DFT results

Nb1 S1 Se1 (No. 156), (0001) in-plane biaxial strain of +2.4% by PBE+D3(BJ) -> mean atomic volume 20 A^3/atom
Ni3Fe (R-3m), -1.5% biaxial strain in the (0001) plane by PBEsol -> average DOS within approximately ±0.2 eV of the Fermi level 1.212 states/eV per atom, average electron speed at the Fermi level 2.750 10⁵ m/s, DOS spin polarization near E<sub>F</sub> -59.05 %, highest spin moment of any atom 2.273 μ_B, E(ε) − E(0) 7.308 meV per atom, mean in-plane stress σ<sub>∥</sub> (positive = tensile) -7.548 GPa [experiment: unstrained Ni3Fe (Cu3Au type, Pm-3m): ordered moment = 2.97 μB (for Fe, ordered, neutron diffraction)]